Relaxed structures from a DFT study of interstitial H at the Sb core of the 90° Shockley partial in GaSb (F-43m)

They can include metastable forms and reference structures, such as a clean host or a free molecule. Learned potentials proposed many of the starting structures, and made any amorphous part.

The defect in the dipole's cell (Ga288HSb288, charge -1), relaxed in r2SCAN:
577
Lattice="21.2393 -21.3152 0.0118 23.7565 21.3152 -0.032 0 0 17.3492" pbc="T T T"
Sb 22.11 -18.208 0.011
Ga 24.587 -17.309 0.011
Sb 24.483 -14.651 0.008
Ga 19.476 -13.758 0.01
Ga 26.95 -13.715 0.002
Sb 11.883 -11.108 0.014
Sb 19.444 -11.094 0.008
Sb 26.921 -11.073 0.001
Ga 21.954 -10.209 0.007
Sb 29.437 -7.554 -0.002
Sb 21.992 -7.549 0.01
Ga 16.988 -6.652 0.001
Ga 24.5 -6.654 0.008
Ga 31.931 -6.692 0.017
Ga 9.309 -6.624 0.012
Sb 9.22 -3.958 0.015
Sb 17.112 -3.991 -0.002
Sb 24.626 -3.994 0.012
Sb 31.984 -4.043 0.014
Ga 4.157 -3.098 0.011
Ga 19.665 -3.113 0.009
Ga 27.14 -3.094 0.006
Sb 20.018 -0.466 0.014
Ga 22.538 0.448 0.009
Ga 1.238 0.45 0.036
Sb 38.339 3.048 -0.01
Sb 22.844 3.097 0.003
Sb 15.507 3.231 0
Ga 33.07 3.921 0.028
Ga 25.365 4.007 -0.001
Ga 40.835 4.003 -0.016
Ga 17.985 4.05 0.003
Sb 33.089 6.612 -0.003
Sb 18.06 6.681 0
Sb 25.492 6.665 -0.002
Ga 35.628 7.508 -0.013
Ga 20.544 7.559 -0.005
Ga 28.012 7.554 -0.004
Sb 13.12 10.195 -0.013
Sb 20.576 10.203 -0.009
Sb 28.059 10.217 -0.008
Ga 15.619 11.019 0.001
Ga 23.06 11.107 -0.013
Ga 30.576 11.106 -0.006
Sb 15.607 13.645 0.019
Sb 23.031 13.761 -0.02
Sb 30.557 13.773 -0.016
Ga 25.519 14.66 -0.018
Sb 25.421 17.316 -0.028
Ga 34.494 -3.273 0.128
Sb 3.781 -0.444 0.097
Ga 8.602 0.432 0.075
Ga 14.94 0.672 0.345
Sb 35.041 -0.692 0.55
Ga 12.653 0.662 1.342
Sb 37.661 -0.662 1.908
Sb 13.232 -3.866 2.001
Sb 11.869 3.153 2.023
Sb 30.626 -11.086 2.147
Ga 13.177 -6.556 2.092
Ga 38.045 -3.278 2.132
Ga 15.861 -3.052 2.143
Ga 26.323 0.458 2.144
Ga 42.511 0.459 2.144
Ga 7.026 4.06 2.12
Ga 14.278 4.146 2.133
Ga 9.413 7.6 2.098
Sb 19.303 13.716 2.149
Ga 21.772 14.63 2.148
Sb 21.67 17.281 2.133
Ga 24.133 18.194 2.138
Sb 18.367 -18.207 2.181
Ga 20.858 -17.302 2.182
Sb 20.742 -14.648 2.177
Sb 28.187 -14.615 2.153
Ga 15.646 -13.814 2.176
Ga 23.236 -13.757 2.174
Sb 15.648 -11.122 2.169
Sb 23.202 -11.101 2.172
Ga 33.121 -10.261 2.167
Ga 10.624 -10.172 2.187
Ga 18.173 -10.218 2.18
Ga 25.693 -10.196 2.174
Sb 33.116 -7.631 2.181
Sb 10.639 -7.472 2.175
Sb 18.217 -7.543 2.188
Sb 25.729 -7.544 2.175
Ga 35.621 -6.873 2.223
Ga 20.747 -6.662 2.182
Ga 28.225 -6.655 2.168
Sb 5.463 -3.966 2.188
Sb 20.881 -3.999 2.191
Sb 28.334 -3.999 2.177
Ga 23.413 -3.095 2.183
Ga 30.836 -3.13 2.193
Ga 7.97 -3.021 2.227
Sb 31.099 -0.472 2.165
Sb 16.407 -0.436 2.244
Sb 23.757 -0.447 2.177
Ga 18.898 0.44 2.205
Ga 5.091 0.46 2.248
Sb 4.592 3.103 2.167
Sb 19.14 3.096 2.172
Sb 26.621 3.11 2.156
Ga 36.921 3.819 2.166
Ga 21.635 3.997 2.172
Ga 29.18 3.979 2.151
Sb 36.877 6.54 2.151
Sb 21.757 6.652 2.164
Sb 29.282 6.653 2.154
Sb 14.346 6.756 2.167
Ga 31.823 7.528 2.171
Ga 16.844 7.552 2.17
Ga 24.255 7.56 2.164
Sb 16.858 10.181 2.176
Sb 24.303 10.219 2.159
Sb 31.86 10.216 2.159
Ga 19.334 11.075 2.158
Ga 26.807 11.118 2.158
Sb 26.79 13.78 2.153
Ga 29.298 14.684 2.158
Sb 23.779 20.851 2.155
Sb 35.629 -4.263 2.265
Sb 34.253 3.028 2.253
Sb 7.681 -0.357 2.413
Ga 33.554 0.449 2.381
Sb 12.666 -0.384 3.871
H 36.102 -0.364 4.059
Ga 12.083 -2.98 4.224
Ga 10.666 4.11 4.221
Sb 10.651 6.739 4.249
Sb 22.124 -18.204 4.346
Ga 24.6 -17.3 4.348
Sb 16.945 -14.687 4.341
Sb 24.483 -14.648 4.342
Ga 19.459 -13.781 4.344
Ga 26.961 -13.75 4.337
Sb 11.88 -11.124 4.349
Sb 19.44 -11.116 4.341
Sb 26.921 -11.1 4.338
Ga 14.389 -10.174 4.326
Ga 21.951 -10.221 4.341
Ga 29.403 -10.213 4.324
Sb 21.998 -7.56 4.342
Sb 29.415 -7.572 4.339
Sb 14.412 -7.477 4.3
Ga 24.504 -6.651 4.343
Ga 31.906 -6.739 4.35
Sb 39.246 -4.102 4.33
Sb 24.639 -3.995 4.345
Ga 4.121 -3.116 4.344
Sb 3.763 -0.457 4.346
Sb 41.25 -0.49 4.257
Ga 38.652 0.326 4.332
Ga 1.254 0.458 4.323
Sb 38.279 2.994 4.323
Sb 15.428 3.097 4.276
Sb 22.857 3.1 4.335
Sb 8.2 3.228 4.323
Ga 17.915 3.977 4.334
Ga 25.382 4.007 4.329
Ga 40.791 3.962 4.312
Sb 18.032 6.63 4.338
Sb 25.507 6.671 4.326
Ga 20.52 7.526 4.332
Ga 35.618 7.486 4.328
Ga 13.124 7.603 4.333
Ga 28.029 7.566 4.323
Sb 13.12 10.225 4.336
Sb 20.561 10.176 4.326
Sb 28.084 10.239 4.321
Ga 23.046 11.088 4.327
Ga 30.607 11.148 4.326
Sb 23.016 13.743 4.32
Sb 30.622 13.835 4.32
Ga 18.068 14.577 4.323
Ga 25.504 14.641 4.318
Sb 25.395 17.296 4.31
Ga 20.431 18.181 4.3
Ga 16.958 -6.618 4.353
Ga 9.392 -6.504 4.352
Sb 31.955 -4.101 4.37
Sb 17.049 -3.944 4.364
Sb 9.418 -3.793 4.355
Ga 34.449 -3.354 4.434
Ga 19.624 -3.093 4.351
Ga 27.151 -3.088 4.351
Sb 19.982 -0.446 4.424
Sb 27.471 -0.439 4.354
Ga 15.15 0.425 4.392
Ga 22.529 0.449 4.364
Ga 29.997 0.473 4.379
Sb 30.396 3.11 4.356
Ga 32.981 3.957 4.406
Sb 33.064 6.633 4.365
Ga 15.626 11.021 4.354
Sb 15.616 13.641 4.383
Sb 34.505 -0.709 4.558
Ga 8.793 0.663 4.687
Ga 11.074 0.652 5.693
Ga 42.508 0.434 6.424
Sb 11.814 3.143 6.369
Ga 9.425 7.582 6.438
Sb 18.349 -18.226 6.505
Ga 20.844 -17.316 6.511
Sb 20.735 -14.657 6.513
Sb 28.186 -14.608 6.519
Ga 15.642 -13.811 6.504
Ga 23.232 -13.763 6.512
Sb 15.648 -11.123 6.489
Sb 23.199 -11.104 6.512
Sb 30.634 -11.095 6.485
Ga 10.621 -10.178 6.515
Ga 18.173 -10.228 6.505
Ga 25.691 -10.196 6.503
Ga 33.119 -10.237 6.512
Sb 18.222 -7.559 6.501
Sb 33.121 -7.61 6.522
Sb 10.636 -7.48 6.517
Sb 25.728 -7.541 6.512
Ga 20.749 -6.673 6.506
Ga 13.171 -6.562 6.489
Ga 28.226 -6.645 6.509
Sb 5.436 -4.002 6.502
Sb 20.88 -4.013 6.503
Sb 28.343 -3.99 6.523
Sb 13.22 -3.87 6.479
Ga 38.079 -3.162 6.504
Ga 7.93 -3.051 6.502
Ga 23.408 -3.106 6.507
Ga 30.845 -3.096 6.539
Sb 37.547 -0.594 6.544
Sb 23.739 -0.457 6.515
Ga 26.243 0.477 6.501
Sb 4.592 3.115 6.506
Sb 19.117 3.083 6.507
Sb 26.596 3.122 6.511
Ga 36.926 3.824 6.51
Ga 14.299 4.004 6.461
Ga 21.627 3.981 6.501
Ga 29.14 4.02 6.518
Ga 7.037 4.071 6.518
Sb 36.881 6.541 6.494
Sb 21.752 6.641 6.5
Sb 14.326 6.654 6.481
Sb 29.264 6.681 6.506
Ga 16.815 7.518 6.506
Ga 24.254 7.544 6.497
Ga 31.803 7.55 6.527
Sb 16.846 10.158 6.524
Sb 24.3 10.203 6.493
Sb 31.852 10.23 6.505
Ga 19.328 11.053 6.495
Ga 26.804 11.098 6.492
Sb 19.306 13.695 6.488
Sb 26.778 13.758 6.484
Ga 21.77 14.633 6.488
Ga 29.283 14.654 6.483
Sb 21.672 17.287 6.478
Ga 24.138 18.202 6.48
Sb 23.819 20.864 6.464
Ga 35.615 -6.806 6.557
Sb 35.661 -4.191 6.601
Ga 15.813 -3.013 6.555
Sb 31.216 -0.452 6.56
Sb 7.341 -0.435 6.608
Ga 18.67 0.443 6.585
Ga 4.862 0.454 6.551
Sb 34.28 3.041 6.58
Sb 16.067 -0.352 6.739
Ga 33.816 0.418 6.863
Sb 11.073 -0.414 8.2
Ga 11.716 -3.007 8.549
Ga 38.922 0.381 8.523
Sb 14.444 -7.532 8.635
Sb 41.411 -0.489 8.631
Ga 29.911 0.472 8.64
Ga 40.807 3.992 8.643
Ga 10.681 4.09 8.557
Sb 10.644 6.717 8.605
Ga 13.128 7.561 8.644
Sb 25.422 17.311 8.647
Sb 22.114 -18.211 8.681
Ga 24.588 -17.309 8.682
Sb 16.954 -14.662 8.674
Sb 24.484 -14.652 8.679
Ga 19.465 -13.764 8.68
Ga 26.95 -13.715 8.675
Sb 11.874 -11.12 8.685
Sb 19.437 -11.101 8.68
Sb 26.921 -11.073 8.674
Ga 14.396 -10.213 8.661
Ga 21.948 -10.213 8.678
Ga 29.412 -10.201 8.652
Sb 21.984 -7.554 8.682
Sb 29.434 -7.556 8.672
Ga 16.982 -6.658 8.673
Ga 24.491 -6.657 8.679
Ga 31.927 -6.702 8.688
Ga 9.307 -6.624 8.686
Sb 31.993 -4.057 8.703
Sb 39.242 -4.136 8.66
Sb 9.219 -3.959 8.689
Sb 17.106 -3.996 8.669
Sb 24.611 -3.999 8.683
Ga 4.158 -3.101 8.685
Ga 19.657 -3.118 8.677
Ga 27.118 -3.092 8.677
Sb 20.005 -0.47 8.678
Sb 27.402 -0.439 8.679
Ga 1.246 0.448 8.704
Ga 8.602 0.431 8.748
Ga 22.517 0.45 8.667
Sb 38.319 3.003 8.659
Sb 8.264 3.109 8.656
Sb 22.841 3.098 8.677
Sb 30.383 3.103 8.685
Sb 15.51 3.231 8.673
Ga 32.983 3.936 8.738
Ga 17.989 4.047 8.676
Ga 25.363 4.009 8.681
Sb 33.058 6.62 8.701
Sb 18.064 6.679 8.676
Sb 25.491 6.666 8.675
Ga 35.605 7.491 8.657
Ga 20.548 7.558 8.67
Ga 28.011 7.556 8.681
Sb 13.124 10.189 8.651
Sb 20.577 10.202 8.669
Sb 28.058 10.218 8.67
Ga 15.613 11.04 8.691
Ga 23.062 11.103 8.662
Ga 30.576 11.101 8.679
Sb 15.593 13.672 8.722
Sb 23.031 13.756 8.656
Sb 30.557 13.77 8.663
Ga 18.069 14.551 8.66
Ga 25.52 14.655 8.655
Ga 20.426 18.165 8.653
Ga 34.491 -3.269 8.781
Sb 3.786 -0.446 8.77
Ga 14.945 0.671 9.016
Sb 34.937 -0.678 9.098
Ga 12.656 0.661 10.015
Sb 37.625 -0.616 10.573
Sb 13.231 -3.867 10.675
Sb 11.87 3.152 10.697
Sb 18.37 -18.203 10.835
Ga 20.861 -17.301 10.846
Sb 20.743 -14.647 10.844
Sb 28.188 -14.617 10.825
Ga 15.641 -13.815 10.845
Ga 23.236 -13.759 10.844
Sb 15.645 -11.123 10.839
Sb 23.199 -11.103 10.843
Sb 30.63 -11.089 10.817
Ga 33.132 -10.276 10.831
Ga 25.689 -10.202 10.846
Sb 33.128 -7.65 10.837
Sb 25.718 -7.551 10.846
Sb 10.638 -7.473 10.848
Ga 28.213 -6.667 10.838
Ga 13.176 -6.558 10.764
Sb 28.31 -4.013 10.84
Ga 38.027 -3.221 10.811
Ga 15.86 -3.053 10.817
Sb 31.051 -0.48 10.805
Ga 26.193 0.474 10.842
Ga 42.54 0.466 10.804
Sb 4.592 3.102 10.84
Sb 19.14 3.091 10.847
Ga 36.908 3.823 10.816
Ga 21.634 3.993 10.849
Ga 7.027 4.058 10.793
Ga 14.28 4.146 10.807
Sb 36.871 6.541 10.817
Sb 21.758 6.648 10.84
Sb 14.346 6.756 10.84
Ga 9.415 7.598 10.769
Ga 16.844 7.551 10.845
Ga 24.254 7.56 10.843
Sb 24.304 10.218 10.836
Ga 19.337 11.072 10.842
Ga 26.807 11.12 10.837
Sb 19.306 13.713 10.839
Sb 26.792 13.781 10.829
Ga 21.775 14.627 10.827
Ga 29.299 14.686 10.834
Sb 21.678 17.277 10.817
Ga 24.14 18.191 10.816
Sb 23.799 20.849 10.828
Ga 10.621 -10.174 10.859
Ga 18.169 -10.22 10.851
Sb 18.211 -7.546 10.86
Ga 35.604 -6.792 10.922
Ga 20.74 -6.667 10.854
Sb 5.465 -3.965 10.863
Sb 20.865 -4.004 10.863
Ga 23.391 -3.1 10.852
Ga 30.803 -3.136 10.858
Ga 7.972 -3.021 10.901
Sb 16.407 -0.437 10.919
Sb 23.671 -0.446 10.865
Ga 18.899 0.436 10.88
Ga 5.093 0.46 10.921
Sb 34.258 2.971 10.909
Sb 26.598 3.114 10.853
Ga 29.16 3.996 10.869
Sb 29.271 6.664 10.853
Ga 31.819 7.52 10.882
Sb 16.859 10.182 10.852
Sb 31.859 10.21 10.85
Sb 35.584 -4.161 10.988
Sb 7.682 -0.357 11.087
Ga 33.565 0.362 11.121
Sb 12.669 -0.383 12.546
Ga 38.703 0.435 12.825
Ga 12.085 -2.979 12.899
Sb 41.275 -0.468 12.911
Ga 10.666 4.111 12.895
Sb 10.652 6.74 12.923
Sb 22.119 -18.204 13.016
Ga 24.595 -17.305 13.02
Sb 16.964 -14.661 13.008
Sb 24.476 -14.656 13.014
Ga 19.474 -13.768 13.013
Ga 26.954 -13.765 13.009
Sb 11.879 -11.12 13.02
Sb 19.445 -11.107 13.013
Sb 26.907 -11.119 13.009
Ga 14.391 -10.171 12.998
Ga 21.954 -10.22 13.013
Ga 29.389 -10.247 12.994
Sb 21.992 -7.561 13.015
Sb 29.386 -7.615 13.005
Sb 14.412 -7.475 12.974
Ga 31.886 -6.837 13.002
Ga 24.495 -6.658 13.014
Ga 16.958 -6.617 13.027
Ga 9.394 -6.503 13.027
Sb 31.888 -4.222 12.999
Sb 39.231 -4.068 13.004
Sb 24.616 -4.003 13.013
Sb 17.047 -3.944 13.04
Sb 9.421 -3.792 13.03
Ga 4.128 -3.112 13.019
Ga 19.621 -3.095 13.03
Ga 27.12 -3.103 13.008
Sb 3.768 -0.454 13.023
Sb 27.38 -0.45 13.006
Ga 29.879 0.438 12.957
Ga 1.261 0.461 13
Sb 15.427 3.097 12.952
Sb 22.848 3.1 13.02
Sb 30.419 3.063 13.035
Sb 38.313 3.076 12.973
Sb 8.2 3.23 12.997
Ga 17.915 3.971 13.009
Ga 25.368 4.015 13.018
Ga 40.83 3.993 12.969
Sb 18.033 6.622 13.009
Sb 25.502 6.677 13.011
Ga 20.521 7.519 13.009
Ga 35.622 7.492 12.995
Ga 13.125 7.603 13.008
Ga 28.021 7.579 13.011
Sb 13.12 10.225 13.012
Sb 20.565 10.169 13.003
Sb 28.082 10.248 13.004
Ga 15.623 11.032 13.024
Ga 23.048 11.087 13.004
Ga 30.607 11.155 13.006
Sb 15.613 13.658 13.05
Sb 23.022 13.742 12.996
Sb 30.623 13.841 12.997
Ga 18.064 14.6 13.003
Ga 25.508 14.642 12.994
Sb 25.403 17.297 12.986
Ga 20.428 18.196 12.971
Sb 19.962 -0.447 13.114
Ga 15.153 0.424 13.07
Ga 22.498 0.452 13.066
Ga 33.053 3.87 13.097
Sb 33.084 6.576 13.058
Ga 34.308 -3.289 13.158
Ga 8.793 0.664 13.361
Sb 33.817 -0.694 13.636
Ga 11.074 0.652 14.367
Sb 31.198 -0.652 14.964
Sb 11.813 3.144 15.044
Sb 37.718 -0.502 15.055
Ga 42.514 0.452 15.094
Ga 14.297 4.007 15.138
Ga 9.424 7.58 15.114
Sb 21.675 17.296 15.145
Sb 23.821 20.868 15.136
Sb 18.354 -18.211 15.179
Ga 20.85 -17.313 15.186
Sb 20.735 -14.655 15.187
Sb 28.184 -14.609 15.194
Ga 15.698 -13.755 15.177
Ga 23.231 -13.769 15.187
Sb 15.673 -11.082 15.164
Sb 23.191 -11.112 15.186
Sb 30.632 -11.098 15.161
Ga 10.624 -10.178 15.19
Ga 18.195 -10.204 15.181
Ga 25.681 -10.216 15.177
Ga 33.12 -10.243 15.193
Sb 25.706 -7.566 15.184
Sb 33.116 -7.618 15.199
Sb 10.638 -7.479 15.192
Sb 18.233 -7.541 15.177
Ga 35.61 -6.807 15.224
Ga 20.758 -6.663 15.183
Ga 28.201 -6.699 15.178
Ga 13.173 -6.561 15.165
Sb 28.272 -4.055 15.183
Sb 5.438 -3.997 15.178
Sb 20.886 -4.006 15.182
Sb 13.221 -3.869 15.155
Ga 30.765 -3.251 15.154
Ga 37.982 -3.169 15.153
Ga 23.414 -3.103 15.187
Ga 7.933 -3.049 15.178
Ga 15.814 -3.013 15.233
Sb 23.745 -0.455 15.204
Ga 4.862 0.456 15.23
Ga 26.251 0.477 15.189
Sb 4.588 3.116 15.182
Sb 19.112 3.082 15.187
Sb 26.606 3.122 15.184
Ga 21.62 3.98 15.182
Ga 29.159 4.008 15.172
Ga 37.035 3.973 15.178
Ga 7.035 4.071 15.194
Sb 21.75 6.639 15.179
Sb 36.945 6.644 15.164
Sb 14.323 6.657 15.159
Sb 29.272 6.673 15.177
Ga 16.815 7.512 15.174
Ga 24.248 7.548 15.176
Ga 31.813 7.542 15.191
Sb 16.849 10.15 15.184
Sb 24.299 10.206 15.171
Sb 31.857 10.225 15.175
Ga 19.329 11.053 15.166
Ga 26.801 11.105 15.17
Sb 19.31 13.698 15.154
Sb 26.78 13.764 15.162
Ga 21.773 14.639 15.159
Ga 29.283 14.661 15.158
Ga 24.143 18.207 15.151
Sb 35.586 -4.18 15.263
Sb 7.342 -0.433 15.285
Ga 18.664 0.442 15.275
Sb 34.514 3.046 15.27
Sb 16.063 -0.352 15.422
Ga 35.276 0.468 15.5
Sb 11.073 -0.413 16.875
Ga 11.717 -3.007 17.224
Ga 38.916 0.424 17.204
Ga 10.68 4.091 17.233
Ga 14.406 -10.203 17.339
Ga 29.413 -10.199 17.329
Sb 14.449 -7.524 17.312
Sb 39.234 -4.112 17.292
Sb 27.547 -0.45 17.289
Sb 41.401 -0.474 17.294
Ga 30.128 0.46 17.252
Sb 8.263 3.11 17.332
Sb 30.463 3.103 17.312
Sb 10.642 6.719 17.283
Ga 13.125 7.566 17.325
Ga 18.07 14.564 17.314
Ga 20.424 18.176 17.312
Sb 16.967 -14.649 17.354
